First-principles data

Task: estimate the SevenNet-0 (machine-learned potential) result for FeLiNa2F6 (P-3m1).
Answer: softest optical mode frequency at q = 0 (negative if unstable) -109.6 cm⁻¹